First-principles data

Task: estimate the PBEsol result for GaCo5C2 (Immm) (ε_biax = +1% in the (001) plane, all other strains zero).
Answer: net magnetization 0.00 μ_B/atom

Q: What does HLE17 give for ReMoS4 (P-6m2) (at 0.5 GPa)?
A: The net magnetization is 0.15 μ_B/atom.

Task: estimate the r²SCAN-L result for Ir7Fe (Fm-3m).
Answer: net magnetization 0.00 μ_B/atom

Task: estimate the r2SCAN result for MgMnCo2 (R-3m) (remark: doubtful).
Answer: net magnetization 0.00 μ_B/atom

Task: estimate the PBEsol result for Ir6CrTa (P4/mmm).
Answer: net magnetization 0.15 μ_B/atom

Task: estimate the LDA result for MoCu2Br6 (R-3) (at the lattice parameters of Cu2MoCl6).
Answer: net magnetization 0.22 μ_B/atom

Q: What does mBEEF give for BaSrMnSbO6 (F-43m)?
A: The net magnetization is 0.40 μ_B/atom.

Q: What does AM05 give for Fe3PuB2 (P6/mmm)?
A: The net magnetization is 0.00 μ_B/atom.

Q: What does r2SCAN give for FeIrScB2 (I-4m2)?
A: The net magnetization is 0.46 μ_B/atom.

Task: estimate the HSE06 result for AlNiRhMn (Pmmm) (at the lattice parameters of MnRhNiGa).
Answer: net magnetization 1.21 μ_B/atom

Q: What does PBEsol give for UCaSi4 (Cm) (remark: not the ground state)?
A: The net magnetization is 0.34 μ_B/atom.

Task: estimate the PBE0 result for RuLaBa2O6 (R-3).
Answer: net magnetization 0.30 μ_B/atom